Simulation summary

pyrochroite H2MnO2 by rev-vdW-DF2 (remark: not the ground state) → shear modulus (Hill average) 30.44 GPa, Young's modulus (Hill average) 76.37 GPa, elastic constant C11 131.0 GPa, elastic constant C12 55.33 GPa, elastic constant C13 21.43 GPa, elastic constant C33 59.24 GPa
AgCuGeS3 (Cm) by GGA-PBE → shear modulus (Hill average) 22.38 GPa, Young's modulus (Hill average) 59.77 GPa
InCuSc2O4 (P-6m2), in the InCuGa2O4 lattice by r²SCAN → shear modulus (Hill average) 43.62 GPa, Young's modulus (Hill average) 123.2 GPa, elastic constant C11 339.0 GPa, elastic constant C12 145.0 GPa, elastic constant C13 153.6 GPa, elastic constant C33 564.4 GPa
BeGeAs2 (R3m) by DFT-LDA (remark: doubtful) → shear modulus (Hill average) 50.79 GPa, Young's modulus (Hill average) 125.5 GPa, elastic constant C11 150.5 GPa, elastic constant C12 50.58 GPa, elastic constant C13 36.33 GPa, elastic constant C33 164.8 GPa
Nb5C6 (P63/mcm) by MACE-MPA-0 (machine-learned potential) → shear modulus (Hill average) 112.4 GPa, Young's modulus (Hill average) 294.5 GPa, elastic constant C11 406.8 GPa, elastic constant C12 185.1 GPa, elastic constant C13 185.6 GPa, elastic constant C33 402.1 GPa
TaWO4 (Cmmm) by PET-MAD-S 1.6 (machine-learned potential) → shear modulus (Hill average) 123.4 GPa, Young's modulus (Hill average) 322.4 GPa
half-Heusler VFeSb by GGA-PBE → shear modulus (Hill average) 59.28 GPa, Young's modulus (Hill average) 158.2 GPa, elastic constant C11 281.4 GPa, elastic constant C12 98.67 GPa, elastic constant C44 44.06 GPa
barium yttrium tantalate (Fm-3m) by GGA-PBEsol → shear modulus (Hill average) 84.59 GPa, Young's modulus (Hill average) 213.8 GPa, elastic constant C11 308.1 GPa, elastic constant C12 72.48 GPa, elastic constant C44 67.60 GPa
Fe5Co6Pt2Cu (P4mm) by PET-OMat-S (machine-learned potential) → shear modulus (Hill average) 67.81 GPa, Young's modulus (Hill average) 180.9 GPa, elastic constant C11 236.5 GPa, elastic constant C12 140.0 GPa, elastic constant C13 168.6 GPa, elastic constant C33 208.8 GPa
MgAg2GeTe4 (I-4) by PET-MAD-S 1.6 (machine-learned potential) → shear modulus (Hill average) 13.30 GPa, Young's modulus (Hill average) 36.11 GPa, elastic constant C11 53.77 GPa, elastic constant C12 37.77 GPa, elastic constant C13 36.54 GPa, elastic constant C33 50.15 GPa
wurtzite InP (P63mc) by DFT-LDA → shear modulus (Hill average) 33.94 GPa, Young's modulus (Hill average) 87.95 GPa, elastic constant C11 120.8 GPa, elastic constant C12 52.70 GPa, elastic constant C13 39.57 GPa; vs expt.: InP (F-43m): shear modulus 34 GPa, Young's modulus 95 GPa (polycrystal)
Ca2GeO4 (Pbam) by MACE-MPA-0 (machine-learned potential) → shear modulus (Hill average) 68.21 GPa, Young's modulus (Hill average) 172.8 GPa, Poisson's ratio (Hill average) 0.267, longitudinal speed of sound in a polycrystal 7.157 km/s, transverse speed of sound in a polycrystal 4.035 km/s, elastic Debye temperature 579.3 K
Heusler MnCo2Sb (Fm-3m) by PET-OMat-S (machine-learned potential) → shear modulus (Hill average) 68.25 GPa, Young's modulus (Hill average) 178.0 GPa, elastic constant C11 202.6 GPa, elastic constant C12 125.6 GPa, elastic constant C44 100.1 GPa, Poisson's ratio (Hill average) 0.304
2H-gallium phosphide, in the AlP lattice by GGA-PBEsol → shear modulus (Hill average) 51.61 GPa, Young's modulus (Hill average) 127.1 GPa, elastic constant C11 153.6 GPa, elastic constant C12 47.79 GPa, elastic constant C13 31.43 GPa; vs expt.: unstrained GaP (F-43m): Young's modulus 140 GPa; unstrained GaP (zincblende, F-43m): shear modulus 58 GPa (isotropic polycrystal average)
GaAlNP (P3m1) by DFT-LDA (remark: doubtful) → shear modulus (Hill average) 59.60 GPa, Young's modulus (Hill average) 153.7 GPa, elastic constant C11 197.3 GPa, elastic constant C12 91.38 GPa, elastic constant C13 67.88 GPa, elastic constant C33 249.1 GPa
Ru2Cu3Al5 (P4/mmm) by SevenNet-l3i5 (machine-learned potential) → shear modulus (Hill average) 42.05 GPa, Young's modulus (Hill average) 114.8 GPa, elastic constant C11 190.9 GPa, elastic constant C12 136.6 GPa, elastic constant C13 113.2 GPa, elastic constant C33 177.9 GPa
HfTi2N3 (C2/m) by PET-OMat-S (machine-learned potential) → shear modulus (Hill average) 146.0 GPa, Young's modulus (Hill average) 367.7 GPa, Poisson's ratio (Hill average) 0.260, longitudinal speed of sound in a polycrystal 7.306 km/s, transverse speed of sound in a polycrystal 4.163 km/s, elastic Debye temperature 631.3 K
SnGe7Si4 (P3m1) by PET-MAD-S 1.6 (machine-learned potential) → shear modulus (Hill average) 41.39 GPa, Young's modulus (Hill average) 103.3 GPa, elastic constant C11 126.0 GPa, elastic constant C12 45.14 GPa, elastic constant C13 29.37 GPa, elastic constant C33 156.7 GPa
TiTaRu2 (P4/mmm) by PET-OMat-S (machine-learned potential) → shear modulus (Hill average) 74.87 GPa, Young's modulus (Hill average) 202.2 GPa, elastic constant C11 329.4 GPa, elastic constant C12 154.5 GPa, elastic constant C13 192.1 GPa, elastic constant C33 292.3 GPa
Ge7Si (Pmn21) by r²SCAN → shear modulus (Hill average) 57.58 GPa, Young's modulus (Hill average) 137.6 GPa, Poisson's ratio (Hill average) 0.194, Vickers hardness (empirical estimate) 8.695 GPa, longitudinal speed of sound in a polycrystal 5.526 km/s
InGaTe2 (R3m) by PET-OMAD-S+D3(BJ) (machine-learned potential) → shear modulus (Hill average) 16.63 GPa, Young's modulus (Hill average) 42.34 GPa, elastic constant C11 63.93 GPa, elastic constant C12 24.46 GPa, elastic constant C13 16.42 GPa, elastic constant C33 44.19 GPa
TaNbN2 (P-6m2) by PET-MAD-S 1.6 (machine-learned potential) → shear modulus (Hill average) 219.3 GPa, Young's modulus (Hill average) 522.5 GPa, elastic constant C11 544.1 GPa, elastic constant C12 147.7 GPa, elastic constant C13 108.6 GPa, elastic constant C33 731.9 GPa
NbTiSi4 (Amm2) by PET-OMat-S (machine-learned potential) → shear modulus (Hill average) 88.38 GPa, Young's modulus (Hill average) 220.0 GPa
cadmium tin arsenide (P-4m2) by PET-OMat-S (machine-learned potential) → shear modulus (Hill average) 18.44 GPa, Young's modulus (Hill average) 48.48 GPa, energy relative to the I-42d structure 14.78 meV/atom, Poisson's ratio (Hill average) 0.314, longitudinal speed of sound in a polycrystal 3.568 km/s, transverse speed of sound in a polycrystal 1.857 km/s; vs expt.: CdSnAs2 (I-42d): Young's modulus 75 GPa, transverse speed of sound 2.06 km/s
Mn3CoO4 (R-3m) by MACE-MPA-0 (machine-learned potential) → shear modulus (Hill average) 59.46 GPa, Young's modulus (Hill average) 159.9 GPa, elastic constant C11 259.0 GPa, elastic constant C12 133.5 GPa, elastic constant C13 116.5 GPa, elastic constant C33 290.7 GPa
LiAg7 (Fm-3m) by GFN1-xTB (tight binding) → shear modulus (Hill average) 21.87 GPa, Young's modulus (Hill average) 60.92 GPa, elastic constant C11 113.3 GPa, elastic constant C12 85.33 GPa, elastic constant C44 29.54 GPa, Poisson's ratio (Hill average) 0.393
NiPt6Si (P4/mmm) by MACE-MPA-0 (machine-learned potential) → shear modulus (Hill average) 62.46 GPa, Young's modulus (Hill average) 172.5 GPa, highest zone-centre vibration of the computed cell 209.4 cm⁻¹
Zn4SnSiO8 (C2/m) by SevenNet-0 (machine-learned potential) → shear modulus (Hill average) 55.88 GPa, Young's modulus (Hill average) 149.8 GPa, Poisson's ratio (Hill average) 0.340, longitudinal speed of sound in a polycrystal 6.364 km/s, transverse speed of sound in a polycrystal 3.131 km/s, elastic Debye temperature 468.4 K
cubic barium titanate, optimized at 4 GPa from an initial Imma geometry by SevenNet-0 (machine-learned potential) → shear modulus (Hill average) 104.3 GPa, Young's modulus (Hill average) 261.5 GPa, elastic constant C11 303.6 GPa, elastic constant C12 113.4 GPa, elastic constant C44 110.9 GPa, enthalpy relative to the Pm-3m structure 0.00 meV/atom; vs expt.: BaTiO3 (cubic, Pm-3m) at ambient pressure: Young's modulus 120 GPa (ceramic, above Tc), C11 214 GPa, C12 140 GPa, C44 108 GPa (single crystal, paraelectric phase); BaTiO3 (tetragonal, P4mm) at ambient pressure: shear modulus 67 GPa (293 K, polycrystal average from single-crystal data)
Ga2AlPAs2 (Cm) by GFN1-xTB (tight binding) → shear modulus (Hill average) 32.10 GPa, Young's modulus (Hill average) 81.77 GPa
RuPt5GeSi5 (Pm) by PET-OMat-S (machine-learned potential) → shear modulus (Hill average) 49.20 GPa, Young's modulus (Hill average) 135.1 GPa
Al4PN3 (P-43m) by PBE+D3 (remark: doubtful) → shear modulus (Hill average) 81.83 GPa, Young's modulus (Hill average) 207.6 GPa, elastic constant C11 216.9 GPa, elastic constant C12 115.9 GPa, elastic constant C44 113.1 GPa, Poisson's ratio (Hill average) 0.269